Simulation summary

At the r2SCAN+U+rVV10 level, the (100) surface of Li2V4O11 (P-1) shows an IP of 8.2 eV.

According to DFT (r2SCAN), the (01-1) surface of K7SrAl8O15N (P-1) has an IP of 3.0 eV.

According to r2SCAN+U, the (010) surface plane of AlNiBO₄ (Pnma) has an IP of 5.3 eV.

At the DFT (r2SCAN) level, the (101̄0) surface plane of AcF₃ (P6₃/mmc) shows an IP of 8.2 eV.